Computed values

Ba5LaPt4 in C2/m, no. 12 | r²SCAN | N(E_F) including spin-orbit coupling 0.52 per eV per atom